Within r²SCAN+rVV10, samarium(III) telluride (Sm2Te3) [Pnma] is found to have a B_0 of 57 GPa. Rb3La(PO4)2 [P-3m1] was studied in DFT (r2SCAN), where its calculated minimum direct energy gap equals 5.36 eV.